compound & case & functional & remark & result \\
\hline
amorphous Ga-Zn mixed oxide with a molar Ga-to-Zn ratio of 2:1 & Ga atom (with a share of the trapped electrons; neighbours O at 1.90, 1.92 and 1.94 Å; nearest metal Zn at 2.35 Å; 1.39 Å from the defect) at an O vacancy with one H 4.1 Å away (charge -1; as H on metal; the missing O was bonded to 2 Ga and 1 Zn; the metals nearest to the vacant site are Zn at 1.3 Å, Ga at 1.4 Å, Ga at 2.5 Å, Ga at 3.3 Å and Ga at 3.7 Å) & HSE06 ΔSCF on r2SCAN geometries & not checked against measurements; a learned potential made the glass; metals trap two of the electrons; includes a lasting rearrangement of the glass; without the cell's charged background, about 0.2 eV higher per unit of positive charge & E$_{B}$(Ga 2p) − ⟨E$_{B}$(Ga 2p, defect-free film)⟩ -1.11 eV \\
a-InGaZnO (In:Ga:Zn = 1:3:2) & Ga atom (neighbours O at 1.83, 1.84, 1.85 and 1.85 Å; nearest metal Zn at 2.90 Å; 2.33 Å from the defect) at an O vacancy (charge +2; the missing O was bonded to 1 In, 2 Ga and 1 Zn; nearest metals In at 2.0 Å, Ga at 2.3 Å, Zn at 2.4 Å, Ga at 2.4 Å and In at 2.7 Å) & LAK ΔSCF on r2SCAN geometries & not checked against measurements; a learned potential made the glass; includes a lasting rearrangement of the glass; without the cell's charged background, about 0.2 eV higher per unit of positive charge & E$_{B}$(Ga 2p) − ⟨E$_{B}$(Ga 2p, defect-free film)⟩ 0.18 eV \\
amorphous Ga-Zn mixed oxide with a molar Ga-to-Zn ratio of 1:5 & Ga atom (neighbours O at 1.86, 1.92 and 2.05 Å; H at 1.71 Å; nearest metal Ga at 2.58 Å; 1.43 Å from the defect) at an O vacancy holding one H (charge -1; as H on metal; the missing O was bonded to 2 Ga and 1 Zn; nearest metals Ga at 1.4 Å, Ga at 1.6 Å, Zn at 1.7 Å, Zn at 3.2 Å and Zn at 3.3 Å) & r2SCAN ΔSCF & not checked against measurements; a learned potential made the glass; it may ionize in a larger cell; metals trap two of the electrons, and in HSE06 such forms are almost never as stable as charge +1; without the cell's charged background, about 0.2 eV higher per unit of positive charge & E$_{B}$(Ga 2p) − ⟨E$_{B}$(Ga 2p, defect-free film)⟩ -0.36 eV \\
amorphous In-Ga mixed oxide with a molar In-to-Ga ratio of 1:5 & Ga atom (with a share of the trapped electrons; neighbours O at 1.87, 1.88 and 1.91 Å; nearest metal Ga at 2.38 Å; 4.16 Å from the defect) at interstitial H (charge -1; as a hydroxyl; nearest metals Ga at 2.6 Å, Ga at 2.6 Å, Ga at 2.8 Å, Ga at 2.8 Å and In at 3.0 Å) & LAK ΔSCF on r2SCAN geometries & not checked against measurements; a learned potential made the glass; the structure isn't a minimum in HSE06; metals trap two of the electrons, and in HSE06 such forms are almost never as stable as charge +1; includes a lasting rearrangement of the glass; without the cell's charged background, about 0.2 eV higher per unit of positive charge & E$_{B}$(Ga 2p) − ⟨E$_{B}$(Ga 2p, defect-free film)⟩ -0.43 eV \\
amorphous In-Ga-Zn oxide (In:Ga:Zn = 5:1:3) & Ga atom (neighbours O at 1.81, 1.82 and 1.85 Å; H at 1.65 Å; nearest metal Zn at 3.07 Å; 1.65 Å from the defect) at an O vacancy holding one H (charge +1; as H on metal; the missing O was bonded to 1 In, 1 Ga and 1 Zn; nearest metals Ga at 1.7 Å, Zn at 1.8 Å, In at 2.3 Å, Zn at 3.4 Å and In at 3.5 Å) & r2SCAN ΔSCF & not checked against measurements; a learned potential made the glass; without the cell's charged background, about 0.2 eV higher per unit of positive charge & E$_{B}$(Ga 2p) − ⟨E$_{B}$(Ga 2p, defect-free film)⟩ 0.25 eV \\
amorphous Ga-Zn oxide (Ga:Zn = 1:1) & Ga atom (neighbours O at 1.81, 1.81, 1.94 and 1.99 Å; nearest metal Zn at 2.95 Å), defect-free, quenched sample 4 & HSE06 ΔSCF on r2SCAN geometries & not checked against measurements; a learned potential made the glass & E$_{B}$(Ga 2p) − ⟨E$_{B}$(Ga 2p, defect-free film)⟩ 0.39 eV \\
a-InGaZnO (In:Ga:Zn = 4:1:1) & Ga atom (neighbours O at 1.84, 1.85 and 1.87 Å; H at 1.59 Å; nearest metal Ga at 3.27 Å; 1.59 Å from the defect) at an O vacancy holding one H (charge +1; as H on metal; the missing O was bonded to 2 In and 1 Ga; nearest metals Ga at 1.7 Å, In at 2.4 Å, In at 2.6 Å, In at 3.3 Å and In at 3.6 Å) & LAK ΔSCF on r2SCAN geometries & not checked against measurements; a learned potential made the glass; without the cell's charged background, about 0.2 eV higher per unit of positive charge & E$_{B}$(Ga 2p) − ⟨E$_{B}$(Ga 2p, defect-free film)⟩ 0.07 eV \\
amorphous In-Ga mixed oxide with a molar In-to-Ga ratio of 3:1 & Ga atom (neighbours O at 1.82, 1.85 and 1.86 Å; H at 1.56 Å; nearest metal Ga at 3.01 Å; 1.56 Å from the defect) at an O vacancy holding two H (charge +2; as one H on metal and a hydroxyl; the missing O was bonded to 2 In and 2 Ga; nearest metals Ga at 1.8 Å, In at 2.4 Å, Ga at 2.4 Å, In at 2.4 Å and Ga at 3.4 Å) & r2SCAN ΔSCF & not checked against measurements; a learned potential made the glass; without the cell's charged background, about 0.2 eV higher per unit of positive charge & E$_{B}$(Ga 2p) − ⟨E$_{B}$(Ga 2p, defect-free film)⟩ -0.18 eV \\
amorphous In-Ga mixed oxide with a molar In-to-Ga ratio of 2:1 & Ga atom (neighbours O at 1.87, 1.89, 1.90 and 1.93 Å; H at 1.86 Å; nearest metal In at 3.12 Å; 1.86 Å from the defect) at an O vacancy holding one H (charge -1; as H on metal; the missing O was bonded to 2 In and 1 Ga; nearest metals Ga at 1.9 Å, In at 2.1 Å, In at 2.3 Å, In at 3.2 Å and Ga at 3.3 Å) & LAK ΔSCF on r2SCAN geometries & not checked against measurements; a learned potential made the glass; metals trap two of the electrons, and in HSE06 such forms are almost never as stable as charge +1; without the cell's charged background, about 0.2 eV higher per unit of positive charge & E$_{B}$(Ga 2p) − ⟨E$_{B}$(Ga 2p, defect-free film)⟩ -0.08 eV \\
monoclinic gallium sesquioxide & zinc dopant on a gallium site paired with a native gallium interstitial, charge +2, on the Ga site with 4 O at 1.84 to 1.87 Å, atom: Ga with 4 O at 1.81 to 1.94 Å, part of the defect & HSE06 ΔSCF on r2SCAN geometries & such values missed their lab check, which had only other elements & ΔE$_{B}$(Ga 2p) relative to the perfect-crystal Ga site average 1.17 eV \\
amorphous Ga-Zn mixed oxide with a molar Ga-to-Zn ratio of 5:1 & Ga atom (with a share of the trapped electrons; neighbours O at 1.92, 1.95 and 2.04 Å; nearest metal Ga at 2.52 Å; 1.59 Å from the defect) at an O vacancy (charge 0; the missing O was bonded to 2 Ga and 1 Zn; nearest metals Ga at 1.2 Å, Ga at 1.6 Å, Zn at 2.5 Å, Ga at 3.1 Å and Ga at 3.3 Å) & LAK ΔSCF on r2SCAN geometries & not checked against measurements; a learned potential made the glass & E$_{B}$(Ga 2p) − ⟨E$_{B}$(Ga 2p, defect-free film)⟩ -0.03 eV \\
SiO2 on GaN(1-100) & Ga atom (bonded to 3 N at 1.93 to 1.96 Å; 1.9 Å from the defect's centre; 4.4 Å into the GaN from the interface) (the lower in binding energy of 2 such) at an N vacancy (charge +1; 3.4 Å into the GaN from the interface) in a stack & r2SCAN ΔSCF on HSE06 geometries & atoms' shifts narrowly missed their lab check; one small model of the interface & Ga 2p core-level shift relative to the same atom in the defect-free structure 0.44 eV \\